First-principles data

compound	symmetry	case	functional	remark	result
SnGe₆	No. 166	neutral Ge vacancy (site 3 of 6), supercell of 42 atoms	DFT-PBEsol	-	near-Fermi-level density of states (DOS, window half-width ≈ 0.4 eV) 0.201 states/eV per atom
NiCu₃Ca₂As₄	No. 115	substitutional Au impurity at the Cu site (4-fold site), 1 in every 12 substituted	DFT-PBEsol	-	near-Fermi-level density of states (DOS, window half-width ≈ 0.4 eV) 0.412 states/eV per atom
In₂NiY₆	No. 189	substitutional Zr impurity at the Y site (14-fold site), 1 in every 18 substituted	DFT-PBEsol	-	near-Fermi-level density of states (DOS, window half-width ≈ 0.4 eV) 1.270 states/eV per atom
Zn₄AuHf	No. 191	neutral Au vacancy, supercell of 36 atoms	HSEsol	-	near-Fermi-level density of states (DOS, window half-width ≈ 0.4 eV) 0.306 states/eV per atom
niobium diboride (NbB₂)	No. 194	-	MS-B86bl	-	near-Fermi-level density of states (DOS, window half-width ≈ 0.4 eV) 0.117 states/eV per atom
Ga₄ZnSr₂Ge₃	No. 115	neutral antisite Zn on the Ge sublattice (5-fold site), supercell of 30 atoms	r2SCAN+SOC	-	near-Fermi-level density of states (DOS, window half-width ≈ 0.4 eV) 0.291 states/eV per atom
Pd₅Se₂	No. 2	substitutional I impurity at the Se site, 1 in every 8 substituted	DFT-HSE06	-	near-Fermi-level density of states (DOS, window half-width ≈ 0.4 eV) 0.420 states/eV per atom
AlY₂MgN	No. 123	neutral Y vacancy, supercell of 30 atoms	HSEsol	-	near-Fermi-level density of states (DOS, window half-width ≈ 0.4 eV) 0.303 states/eV per atom
Co₄FeNb	No. 216	neutral antisite Co on the Fe sublattice, supercell of 24 atoms	DFT-r2SCAN	-	near-Fermi-level density of states (DOS, window half-width ≈ 0.4 eV) 1.030 states/eV per atom; spin polarization around the Fermi energy -57.62 %; total magnetic moment per cell 31.38 μ_B; maximum local spin moment 2.918 μ_B
Al₄La₃Ge₂	No. 12	-	HSEsol	-	near-Fermi-level density of states (DOS, window half-width ≈ 0.4 eV) 0.292 states/eV per atom
Bi₂FeBa₃O₉	No. 164	neutral O vacancy (next to 2 Bi), supercell of 30 atoms	DFT-PBEsol	-	near-Fermi-level density of states (DOS, window half-width ≈ 0.4 eV) 0.194 states/eV per atom; spin polarization around the Fermi energy -44.44 %; total magnetic moment per cell 6.224 μ_B; maximum local spin moment 2.531 μ_B
Pb₂FeLiO₆	No. 146	neutral O vacancy (next to 1 Fe), supercell of 40 atoms	DFT-PBEsol	-	near-Fermi-level density of states (DOS, window half-width ≈ 0.4 eV) 0.327 states/eV per atom; spin polarization around the Fermi energy -37.51 %; total magnetic moment per cell 6.284 μ_B; maximum local spin moment 1.543 μ_B
ordered Mg₀.₅Zn₁.₅RhSi	No. 156	neutral Zn vacancy (next to 4 Rh, 3 Si and 4 Zn), supercell of 32 atoms	TM	-	near-Fermi-level density of states (DOS, window half-width ≈ 0.4 eV) 0.326 states/eV per atom
HfCuP₂	No. 129	substitutional Zn impurity at the Cu site, 1 in every 8 substituted	DFT-PBEsol	-	near-Fermi-level density of states (DOS, window half-width ≈ 0.4 eV) 0.305 states/eV per atom
BaInO3	Pm-3m	Al substituting for In, 1 in 7	DFT-r2SCAN	-	near-Fermi-level density of states (DOS, window half-width ≈ 0.4 eV) 0.862 states/eV per atom
Mn₃Cr₂V₄	No. 164	-	DFT-r2SCAN	-	near-Fermi-level density of states (DOS, window half-width ≈ 0.4 eV) 0.650 states/eV per atom
Ru3P2	P-3m1	neutral Ru-on-P antisite, 30-atom cell	DFT-HSE06	-	near-Fermi-level density of states (DOS, window half-width ≈ 0.4 eV) 0.391 states/eV per atom
Pt2B	Fddd	-	WC	-	near-Fermi-level density of states (DOS, window half-width ≈ 0.4 eV) 0.304 states/eV per atom
InCo₂FeN	No. 10	substitutional Cr impurity at the Co site, 1 in every 12 substituted	DFT-PBEsol	-	near-Fermi-level density of states (DOS, window half-width ≈ 0.4 eV) 0.997 states/eV per atom; spin polarization around the Fermi energy -25.32 %; total magnetic moment per cell 15.66 μ_B; maximum local spin moment 1.557 μ_B
Zr3Ir2NiZn2Ga	Cm	Sc substituting for Zr (site 1 of 2), 1 in 9	rVV10	-	near-Fermi-level density of states (DOS, window half-width ≈ 0.4 eV) 0.654 states/eV per atom
Ti₂LaBa₂O₇	No. 139	-	DFT-HSE06	-	near-Fermi-level density of states (DOS, window half-width ≈ 0.4 eV) 0.224 states/eV per atom
Cu10Sn3	P63/m	Cd substituting for Sn, 1 in 6	SOGGA	doubtful	near-Fermi-level density of states (DOS, window half-width ≈ 0.4 eV) 0.230 states/eV per atom
InAg₃La₃	No. 2	-	vdW-DF	-	near-Fermi-level density of states (DOS, window half-width ≈ 0.4 eV) 1.116 states/eV per atom
delta-Al₃Pd₂	-	substitutional Be impurity at the Pd site, 1 in every 18 substituted	DFT-PBEsol	-	near-Fermi-level density of states (DOS, window half-width ≈ 0.4 eV) 0.233 states/eV per atom
Al₅Rh₂Hf	No. 139	neutral Al self-interstitial, supercell of 40 atoms	OFR2	-	near-Fermi-level density of states (DOS, window half-width ≈ 0.4 eV) 0.329 states/eV per atom
GaIn₆	No. 12	substitutional Mg impurity at the In site (next to 2 Ga and 10 In), 1 in every 24 substituted	DFT-HSE06	-	near-Fermi-level density of states (DOS, window half-width ≈ 0.4 eV) 0.354 states/eV per atom
orthorhombic ruthenium diboride	-	substitutional Lu impurity at the Ru site, 1 in every 8 substituted	DFT (LDA)	-	near-Fermi-level density of states (DOS, window half-width ≈ 0.4 eV) 0.291 states/eV per atom
ordered Ga₀.₅Al₀.₅Sb	No. 21	substitutional Te impurity at the Sb site, Te doping level: 16.7%	optB88-vdW	-	near-Fermi-level density of states (DOS, window half-width ≈ 0.4 eV) 0.378 states/eV per atom
Ti2RuPt5	Pbam	neutral Ti-on-Pt antisite (site 3 of 3), 32-atom cell	DFT-r2SCAN	-	near-Fermi-level density of states (DOS, window half-width ≈ 0.4 eV) 0.501 states/eV per atom
hexagonal GaMn₃	-	substitutional Fe impurity at the Ga site, 1 in every 6 substituted	DFT-HSE06	not the ground state	near-Fermi-level density of states (DOS, window half-width ≈ 0.4 eV) 0.359 states/eV per atom; spin polarization around the Fermi energy -26.33 %; total magnetic moment per cell 74.76 μ_B; maximum local spin moment 4.119 μ_B
Mo₅Nb₇	No. 65	substitutional W impurity at the Mo site (next to 4 Mo and 4 Nb), 1 in every 10 substituted	DFT-PBEsol	-	near-Fermi-level density of states (DOS, window half-width ≈ 0.4 eV) 0.817 states/eV per atom
Ni₅FeB₆	No. 38	neutral B vacancy (site 2 of 4), supercell of 36 atoms	HISS	-	near-Fermi-level density of states (DOS, window half-width ≈ 0.4 eV) 0.185 states/eV per atom; spin polarization around the Fermi energy -1.34 %; total magnetic moment per cell 6.612 μ_B; maximum local spin moment 2.469 μ_B